Within HSEsol, Al3GaN6ScY (C2) (remark: doubtful: it includes the strain energy of another functional's geometry) is found to have a mixing enthalpy with respect to C2/m ScGa2Al3N6 and C2/m Y2ScAl3N6 of 16.59 meV atom⁻¹.